## Ba7SrBi4Rh3IrO20 [P1]
HSE06 results
computed band gap: 1.1 eV

## (001)-oriented CuNi2 surface [Pmmn]
r²SCAN results
remark: on (001), O next to Cu, H to Cu and Ni
barrier to splitting gaseous H2O in r2SCAN: 0.30 eV
barrier to splitting adsorbed H2O in r2SCAN: 0.77 eV
transition-state energy for splitting H2O in r2SCAN: 0.3 eV
energy of H2O's fragments side by side in r2SCAN: -0.62 eV

## Co2O3 [I-4m2]
r2SCAN+U+rVV10 results
bulk modulus: 75 GPa

## BeGeN2 [Pmc21]
r²SCAN results
electronic permittivity by r2SCAN: 4.90

## (111)-oriented Au6PdMg surface [Fm-3m], slab: large
the study of adsorption in BEEF-vdW (on RPBE's structures) results
spread of the adsorption energy of H over BEEF-vdW's ensemble: 0.11 eV
spread of the adsorption energy of CO over BEEF-vdW's ensemble: 0.14 eV
spread of the adsorption energy of H less that of CO over BEEF-vdW's ensemble: 0.10 eV

## La3SnN [R-3m]
r²SCAN results
energy of formation: -1.1 eV/atom

## MgTe [P3m1]
r2SCAN+rVV10 results
energy of formation: -1.0 eV/atom
experiment: MgTe (wurtzite (B4), P63mc): formation enthalpy = -208 kJ/mol (298 K)

## trirutile Ta2NiO6
HSE06 results
computed least direct gap: 4.52 eV
density: 8.43 g/cm³
energy above competing phases: -35 meV/atom

## Nb7As2S14 [P21]
r²SCAN results
energy of formation: -1.1 eV/atom

## Ba4Ga2O7 [P21/c], (001) surface
r²SCAN results
remark: may be polar
surface energy: 0.8 J/m2

## TiGaLaSrO6 [R3]
r²SCAN results
energy of formation: -3.2 eV/atom

## In2Ca6NF [Fm-3m]
r²SCAN results
computed band gap: 0.0 eV

## MgSb8 [R-3]
r2SCAN+rVV10 results
density: 6.44 g/cm³
energy above competing phases: 99 meV/atom
cohesive energy: 2.68 eV/atom
states at Fermi level: 0.35 per eV per atom

## AgAc2LiO4 [P4/mmm]
r2SCANh results
energy of formation: -2.6 eV/atom

## AlTe [R3m]
HSE06+D3 results
computed band gap: 1.2 eV

## WTaCsN4 [P-3m1]
r2SCAN+rVV10 results
volume: 22 Å³/atom

## Al4PtSr [Pmma]
r²SCAN results
density: 5.40 g/cm³
energy above competing phases: 84 meV/atom
cohesive energy: 4.26 eV/atom
states at Fermi level: 0.25 per eV per atom

## InGa3Ge2S2 [Pc]
r²SCAN results
energy of formation: -0.4 eV/atom

## β-Ga2O3
HSE06 results
computed least direct gap: 4.17 eV
density: 5.91 g/cm³
energy above competing phases: -315 meV/atom
experiment: smallest direct gap = 4.76 eV (β, monoclinic), density = 5.88 g/cm³ (β, X-ray density)

## TiCuAg2 [P4/nmm], (001) surface
r²SCAN results
adsorption energy of O by r2SCAN: 1.42 eV

## Sn4ZrGaInO13 [C2/m]
HSE06 results
energy of formation: -2.0 eV/atom

## (110)-oriented Rh2CdS4 surface [Fd-3m]
r²SCAN results
remark: may be polar
surface energy: 1.1 J/m2

## CaSiF6 [P-1]
r²SCAN results
net moment: 0.0 μB/atom

## FeBiO4 [Pmc21]
r2SCAN+U results
net moment: 0.0 μB/atom